tetragonal CsRbOsO<sub>4</sub> (space group I-4, no. 82), I-4 order with 78% unlike pairs / HSE06 / average volume per atom 27.9 Å3/atom
trigonal WTiS<sub>2</sub>Se<sub>2</sub> (space group P3m1, no. 156), on the lattice of WZrS2Se2 / optB88-vdW / electronic density of states near the Fermi level (within about 0.2 eV) 0.437 states/eV per atom